r²SCAN with a full core hole gives an O atom (neighbours Ga at 1.83 Å (which has 4 O), Ga at 1.83 Å (4 O), In at 2.08 Å (5 O)) in low-density a-InGaZnO4 model with ρ = 5.53 g·cm⁻³ (defect-free, quenched sample 4, 1 eV broadening, energy scale calibrated to ZnO's measured peak) (remark: not checked against measurements; a learned potential made the glass) a σ_peak of the O K-edge absorption (single peak) of 1.17 Mb.